{"compound": "Al4NP2Sb", "space_group": "Amm2", "system": "Pm order with 62% unlike pairs", "method": "r2SCAN", "theoretical bandgap energy [eV]": 0.00}
{"compound": "In2AlP3", "space_group": "I4/mmm", "method": "r2SCAN", "theoretical bandgap energy [eV]": 0.00}